DFT results

conversion of H₂O₂ and Ge(OH)₄ to H₂O and Ge(OH)₃(OOH) in an aqueous medium, solutes in molecular (undissociated) form, 1 M in pure water, implicit solvation only; ωB97M-V/SMD//B3LYP-D4 (remark: checked against only a few measurements); Gibbs free energy change for the reaction at 25 °C 21.4 kJ/mol; electronic reaction energy 11.9 kJ/mol
aqueous-phase conversion of H₂SO₄ and W(O)₂(OH)(OW(O)₂(OH)) to W(O)₂(OH)(OS(O)₂(OH)) and W(O)₂(OH)₂, solutes in molecular (undissociated) form, 1 M in pure water, implicit solvation only; DLPNO-CCSD(T)/CBS//B3LYP-D4 plus ωB97M-V/SMD solvation (remark: checked against only a few measurements); Gibbs free energy change for the reaction at 25 °C 32.3 kJ/mol
conversion of CH₃C(O)OOH and SiH(SiH₃)₂(SiH₂OH) to CH₃COOH and SiH(SiH₃)₂(OSiH₂OH) in an aqueous medium, solutes in molecular (undissociated) form, 1 M in pure water, implicit solvation only; DLPNO-CCSD(T)/CBS//B3LYP-D4 plus ωB97M-V/SMD solvation (remark: checked against only a few measurements); Gibbs free energy change for the reaction at 25 °C -520.0 kJ/mol
aqueous reaction HF + H3FO6Si4 (SMILES F[Si]12O[SiH]3O[SiH](O[SiH](O3)O1)O2) → H4F2O6Si4 (SMILES O[SiH]1O[SiH]2O[SiH](O1)O[Si](F)(F)O2), solutes in molecular (undissociated) form, 1 M in pure water, implicit solvation only; r2SCAN-D4/SMD//B3LYP-D4 (remark: checked against only a few measurements; the continuum hydrates HF too weakly); Gibbs free energy change for the reaction at 25 °C -89.4 kJ/mol
the aqueous reaction Si(OH)3(CH2CH3) + H2O → CH3(CH3) + Si(OH)4, undissociated molecules at 1 mol/L in pure water, no explicit solvent; PBE0-D3(BJ)/SMD//B3LYP-D4 (remark: checked against only a few measurements); Gibbs free energy change for the reaction at 25 °C -101.6 kJ/mol
the aqueous reaction H2O2 + SiH2(OH)(SiH2F) → H2O + SiH2(OH)(OSiH2F), undissociated molecules at 1 mol/L in pure water, no explicit solvent; LC-ωPBE-D3(BJ)/SMD//B3LYP-D4 (remark: checked against only a few measurements); Gibbs free energy change for the reaction at 25 °C -558.0 kJ/mol
conversion of SiH(OH)(NH₂)(SiH₃) and H₂O₂ to Si(OH)₂(NH₂)(SiH₃) and H₂O in an aqueous medium, solutes in molecular (undissociated) form, 1 M in pure water, implicit solvation only; ωB97M-V/SMD//B3LYP-D4 (remark: checked against only a few measurements); Gibbs free energy change for the reaction at 25 °C -443.8 kJ/mol; electronic reaction energy -461.9 kJ/mol
conversion of NH₂OH and Si(OH)(NH₂)₂(NHSiH₃) to Si(OH)(NH₂)₂(ONH₂) and SiH₃(NH₂) in an aqueous medium, solutes in molecular (undissociated) form, 1 M in pure water, implicit solvation only; r2SCAN-D4/SMD//B3LYP-D4 (remark: checked against only a few measurements); Gibbs free energy change for the reaction at 25 °C -29.0 kJ/mol
aq. reaction forming ZrF(OH)₃ plus Zr(OH)₄ from HF plus Zr(OH)₃(OZr(OH)₃), solutes in molecular (undissociated) form, 1 M in pure water, implicit solvation only; ωB97M-V/SMD//B3LYP-D4 (remark: checked against only a few measurements; the continuum hydrates HF too weakly); Gibbs free energy change for the reaction at 25 °C -51.7 kJ/mol; electronic reaction energy -27.8 kJ/mol
the aqueous reaction HF + Ti(OH)3(NH2) → NH3 + TiF(OH)3, undissociated molecules at 1 mol/L in pure water, no explicit solvent; r2SCAN-D4/SMD//B3LYP-D4 (remark: checked against only a few measurements; the continuum hydrates HF too weakly); Gibbs free energy change for the reaction at 25 °C -68.9 kJ/mol
aqueous reaction H2O + H6O5Si3 (SMILES O[Si]1(O)O[SiH2]O[SiH2]O1) → Si(OH)3(OSiH2OSiH2OH), solutes in molecular (undissociated) form, 1 M in pure water, implicit solvation only; LC-ωPBE-D3(BJ)/SMD//B3LYP-D4 (remark: checked against only a few measurements); Gibbs free energy change for the reaction at 25 °C 15.4 kJ/mol
aqueous reaction SiF3(N(SiH3)2) + H3PO4 → SiF3(OP(O)(OH)2) + SiH3(NHSiH3), solutes in molecular (undissociated) form, 1 M in pure water, implicit solvation only; ωB97M-V/C-PCM//B3LYP-D4 (remark: checked against only a few measurements); Gibbs free energy change for the reaction at 25 °C -17.0 kJ/mol